First-principles data

crystal; symmetry; method; result
Co4Er4BC3; Fmmm; DFT-PBEsol; average bond length from B to its 2 closest atoms 1.859 Å
V2W2BC3; Cm; DFT-r2SCAN; "average bond length from B to its 2 closest atoms 1.785 Å; average bond length from C to its 2 closest atoms 2.020 Å"